| Formula | Symmetry | System | Method | Remark | Formation energy [eV] |
|---|---|---|---|---|---|
| IrNi5 | P-62m | neutral Ir vacancy, 36-atom cell, Ir-rich | BEEF-vdW | doubtful: it includes the strain energy of another functional's geometry | 1.17 |
| TaAu5 | Amm2, No. 38 | neutral missing Au atom (VAu) (site 2 of 5), 36-atom cell, Ta-rich | DFT (PBEsol) | - | 1.20 |
| La2Ni2GeSi | P4mm | neutral Ge-on-Si antisite, 24-atom cell, from the pure elements | rev-vdW-DF2 | doubtful: it includes the strain energy of another functional's geometry | -0.01 |
| TeBr4 | P-1 | neutral Te vacancy, 30-atom cell, Br-rich | rVV10 | - | -0.78 |
| Hf3Zr2C2N3 | Cm, No. 8 | neutral N-on-C antisite defect (NC) (next to 6 Hf), 30-atom cell, from the pure elements | DFT (r2SCAN) | - | -1.40 |
| CoNi7 | P-6m2, No. 187 | neutral Co-on-Ni antisite defect (CoNi) (site 3 of 3), 24-atom cell, Ni-rich | DFT (r2SCAN) | - | -0.44 |
| YCuO3 | Pnma, No. 62 | neutral missing O atom (VO) (next to 1 Cu), 40-atom cell, from the pure elements | DFT (PBEsol) | doubtful | 1.68 |
| Li3ClI2 | Imm2 | neutral I vacancy, 30-atom cell, from the pure elements | AM05 | doubtful: it includes the strain energy of another functional's geometry | 3.54 |
| Hf6FeNi | C2/m | neutral Fe vacancy, 32-atom cell, from the pure elements | hybrid DFT (HSE06) | doubtful: it includes the strain energy of another functional's geometry | 0.12 |
| YIn7 | Fm-3m | neutral O interstitial, 32-atom cell, Y-rich | DFT (r2SCAN) | - | -2.78 |
| CaF2 | P-62m | neutral H interstitial, 27-atom cell, F-rich | SOGGA | - | 2.93 |
| CdHgZn3Te5 | Cm, No. 8 | neutral missing Te atom (VTe) (site 2 of 5), 30-atom cell, from the pure elements | DFT (PBEsol) | doubtful: the cell, or its vacuum, may be too small for this result | 1.91 |
| Y6AsSe5 | C2/m, No. 12 | neutral missing Se atom (VSe) (site 2 of 3), 36-atom cell, from the pure elements | DFT (r2SCAN) | - | 4.39 |
| SnSi4CGe4 | I-4m2, No. 119 | neutral missing Si atom (VSi) (next to 4 Ge), 50-atom cell, from the pure elements | vdW-DF2 | doubtful: it includes the strain energy of another functional's geometry | -1.69 |
| Cd6SSe4Te | Cm | neutral H interstitial, 36-atom cell, from the pure elements | PET-OMAD-S (machine-learned potential) | - | 0.86 |
| LaMnSi | P4/nmm, No. 129 | neutral La-on-Mn antisite defect (LaMn), 24-atom cell, from the pure elements | DFT (PBEsol) | - | 2.71 |